Computed values

gaseous TaCl4(hfac)⁻, doublet, anion of: tetrachloro(hexafluoroacetylacetonato)tantalum
functional: ωB97X-D3(BJ)
maximum Cl-Ta-O angle: 174 deg
angle O-Ta-O: 84 deg